DFT results

We ran HSE06 on Ag7Al3 in P-1, No. 2 (remark: doubtful: it includes the strain energy of another functional's geometry) and found that its heat of formation is 0.0 eV per atom.
We ran r2SCAN on the (11-20) facet of HfZrSbAs in P-6m2, No. 187 (d_slab = 7.7 Å) and found that its WF is 4.1 eV.
We ran r2SCAN on In3GaAsPSb2 in Amm2, No. 38 and found that its S-wave velocity of the polycrystalline material is 2.271 km/s and its θ_D^el is 243.8 K.
We ran PBEsol on a (100) film of V5Mo2 (about 9 Å thick ({332} on the underlying cubic axes), with Nb for the outermost V) and found that its mean NN distance is 2.535 Å, its geometric thickness (center to center of the outermost atoms) is 8.136 Å and its substituent–host NN distance in the slab is 2.542 Å.
When the (101) surface of TaW4Mo5 in P4/mmm (12.4 Å film) is calculated with r2SCAN, the mean NN distance is 2.650 Å, the vertical distance between the film's topmost and bottommost nuclei is 11.50 Å and the minimum distance between any two atoms is 2.558 Å.
We ran HSE06 on the (110) surface of YIrGe in Pnma (3.6 Å film) and found that its WF is 3.6 eV.
When Cu replacing Ni (11-fold site) in CaNi6As4 in P-6m2, No. 187 (substitution level 1/18) is calculated with r2SCAN, the a is 6.829 Å, the unit-cell edge length c is 3.736 Å, the doped-site bond distance d_avg, averaged over the 11 nearest neighbours is 2.647 Å and the change in average atomic volume is 0.758 %.
When the (10-10) facet of Pd3Ni3Ge2Si in P-62m, No. 189 (d_slab = 16.1 Å) is calculated with HSE06, the near-Fermi-level density of states (DOS, window half-width ≈ 0.2 eV) is 0.214 states/eV per atom.
We ran r2SCAN on a neutral vacancy on the Te sublattice (next to 6 Sb) in AgSbTe2 in P-3m1, No. 164 (36-atom host supercell) (remark: doubtful: the cells may differ in a second way, such as a distortion that only some of them made, so their differences needn't come from the stated change) and found that its near-Fermi-level density of states (DOS, window half-width ≈ 0.4 eV) is 0.369 states/eV per atom.
When a nanosheet of WO2Cl2 in Cc, No. 9 (N = 2 layers) is calculated with LDA, the IP is 7.9 eV.
We ran PBEsol on In replacing Mg in MgZrPtPd in F-43m, No. 216 (substitution level 1/8) and found that its substitution energy is 0.2 eV.
We ran r2SCAN on neutral antisite Hf on the Nb sublattice (site 1 of 3) in HfNb3WC5 in R3m, No. 160 (supercell size: 40 atoms, reference: pure elements) and found that its defect formation enthalpy ΔH_f is -1.2 eV.
When neutral antisite N on the Ru sublattice (next to 2 C and 1 N) in Mo2Ru2CN in Pm, No. 6 (36-atom host supercell) is calculated with r2SCAN, the mean outward displacement of first-shell atoms from the defect site is 0.026 Å and the largest host-atom relaxation distance is 0.119 Å.
We ran SCAN+rVV10 on the (100) facet of Rb2KTcO4 in I-4, No. 82 (d_slab = 9.5 Å) and found that its theoretical direct band gap is 0.434 eV.
We ran r2SCAN on the (100) surface of BaIr4In6 in I-42m (10.5 Å film) and found that its WF is 4.0 eV.
We ran r2SCAN on vanadium replacing Sn in A15 Nb3Sn (substitution level 1/8) and found that its near-Fermi-level density of states (DOS, window half-width ≈ 0.4 eV) is 1.011 states/eV per atom.
When Se substituting for P in Zn2PN3 in Cmc21 (1 in 6) is calculated with r2SCAN+rVV10, the total spin magnetic moment of the cell is 1 Bohr magnetons and the maximum site-projected spin moment is 0.381 Bohr magnetons.
When P replacing N in Mn8N in Fm-3m, No. 225 (substitution level 1/4) is calculated with PBEsol (remark: doubtful), the substitution energy is 3.0 eV.
We ran HSE06 on the (100) surface of Ti3Co in Imm2 (7.1 Å film) and found that its near-Fermi-level density of states (DOS, window half-width ≈ 0.2 eV) is 0.699 states/eV per atom.
We ran r2SCAN on neutral antisite As on the Al sublattice (site 4 of 5) in In2Al5As4Sb3 in Cm, No. 8 (supercell size: 42 atoms, reference: pure elements) and found that its defect formation enthalpy ΔH_f is 2.1 eV.
We ran optPBE-vdW on a neutral vacancy on the Ga sublattice (site 2 of 2) in In2Ga3N5 in Imm2, No. 44 (supercell size: 30 atoms, reference: pure elements) (remark: doubtful: it includes the strain energy of another functional's geometry) and found that its defect formation enthalpy ΔH_f is 7.5 eV.
We ran r2SCAN+D3(BJ)-ATM on a neutral vacancy on the vanadium sublattice in TaNb4VC3 in P1, No. 1 (supercell size: 36 atoms, reference: pure elements) and found that its defect formation enthalpy ΔH_f is 4.7 eV.
We ran r2SCAN on the (11-20) facet of Ni2Sn in P63/mmc, No. 194 (d_slab = 8.5 Å) and found that its surface energy σ is 1.3 J/m2.
We ran MACE-MPA-0 (machine-learned potential) on CaPdAlSi2 in I-4m2, No. 119 and found that its shear modulus (VRH average) is 43.40 GPa, its VRH Young's modulus is 113.4 GPa, its c11 is 154.2 GPa, its c12 is 45.20 GPa, its c13 is 76.88 GPa and its c33 is 184.5 GPa.
We ran r2SCAN on Na2MoCl5F in Cm, No. 8 and found that its V/N is 23 Å³/atom.
When the (001) facet of Ag2ZnF5 in Cmcm, No. 63 (d_slab = 5.3 Å) is calculated with r2SCAN+D3(BJ), the surface energy σ is 0.4 J/m2.
When neutral antisite Ru on the Ir sublattice in Ru5Ir in P-62m, No. 189 (36-atom host supercell) is calculated with PBEsol, the near-Fermi-level density of states (DOS, window half-width ≈ 0.4 eV) is 0.796 states/eV per atom.
We ran PBEsol on the (10-10) facet of Ti2Pt3Cu3 in R32, No. 155 (d_slab = 4.0 Å) and found that its surface energy σ is 1.9 J/m2.
When Hf5NbN6 in P-6m2 is calculated with r2SCAN+SOC, the near-Fermi-level density of states (DOS, window half-width ≈ 0.4 eV) is 0.251 states/eV per atom.
We ran PBEsol on the (110) facet of MnAu2Ga in Fm-3m, No. 225 (d_slab = 4.5 Å) and found that its mean NN distance is 2.735 Å, its vertical distance between the film's topmost and bottommost nuclei is 2.331 Å and its minimum distance between any two atoms is 2.731 Å.
When N replacing O (4-fold site) in LiScSi2O6 clinopyroxene in C2/c, No. 15 (substitution level 1/24) is calculated with r2SCAN, the total spin magnetic moment of the cell is 1 Bohr magnetons and the maximum site-projected spin moment is 0.597 Bohr magnetons.
When Hf5Sb3 in Fmmm, No. 69 is calculated with r2SCAN, the a is 10.30 Å, the b-axis lattice constant is 10.30 Å and the unit-cell edge length c is 13.08 Å.